{"formula": "calcite-type InBO3", "sg": "R-3c", "case": "In vacancy", "xc": "r2SCAN with HSE06 band edges", "remark": "further charges may be stable", "(-2/-3) triple acceptor level above the valence band [eV]": 2.68, "(-2/-3) triple acceptor level below the conduction band [eV]": 2.02}